Calculated properties

A cobalt atom occupying a tin lattice site (Co_Sn) in chalcopyrite zinc tin diarsenide (substitution level 1/10) was studied in PBEsol+U (remark: doubtful: the moment doesn't fit the electron count, so bands are partly filled on this k-mesh), where its total magnetization of the cell equals 1.242 μB and its maximum local spin moment equals 1.602 μB.
Within r²SCAN, a bismuth atom occupying a scandium lattice site (Bi_Sc) in YScO₂ in R-3m, rhombohedral (substitution level 1/7) (remark: doubtful: the run may have ended in a false, metastable or unconverged electronic or spin state) is found to have a ΔE_sub of 1.14 eV.
In substituting for Ga in V6CrGa in Pm-3 (1 in 4) was studied in PET-OMat-S (machine-learned potential), where its ΔE_sub equals 1.58 eV.
Within r²SCAN, a neutral copper monovacancy (V_Cu) in Ba₂Cu₂CoO₂S₂ in I4/mmm, tetragonal (36 atoms per supercell) is found to have an average outward movement of the atoms coordinating the defect site of 0.041 angstrom and a greatest distance moved by any host atom of 0.099 angstrom.
The (11-20) surface plane of Ba₂Zn₂O₂SeTe in P3m1, trigonal (t_film = 10.5 Å) was studied in HSE06, where its calculated smallest valence-to-conduction band gap at the same k-point equals 2.836 eV.
Within PBEsol, a neutral copper monovacancy (V_Cu) in Sr₃Sc₂Cu₂O₅Se₂ in I4/mmm, tetragonal (28-atom supercell, referenced to the pure elements) is found to have a ΔEf of 0.16 eV.
The (110) surface of YAlSi in I41md (7.2 Å film) was studied in r2SCAN+SOC, where its density of states within about 0.2 eV of the Fermi energy equals 0.427 states/eV per atom.
Within HISS, the (11-20) surface of Sc4Pt2AgZn in R-3m (11.6 Å film) (remark: doubtful: it includes the strain energy of another functional's geometry) is found to have an E_surf of 1.30 J/m².
A neutral carbon monovacancy (V_C) in Ta₂W₄CN₅ in P3m1, trigonal (48-atom supercell, referenced to the pure elements) was studied in r²SCAN, where its ΔEf equals 1.61 eV.
Within HSE06, the (100) surface plane of NbNiSi₂ in P4/nmm, tetragonal (t_film = 3.5 Å) is found to have a net magnetic moment μ of 0.00 Bohr magnetons per atom.
Within PBEsol, Y₇RuO₁₂ in P1, triclinic (dopants close together) (remark: doubtful: the cells may differ in a second way, such as a distortion that only some of them made, so their differences needn't come from the stated change) is found to have a binding energy Eb of the defect pair (negative for attraction) of -0.172 eV.
A neutral arsenic monovacancy (V_As) (site 5 of 5) in Ga₄Al₂PAs₅ in Pm, monoclinic (24-atom supercell, referenced to the pure elements) was studied in HSE06 (remark: doubtful: it includes the strain energy of another functional's geometry), where its ΔEf equals 4.32 eV.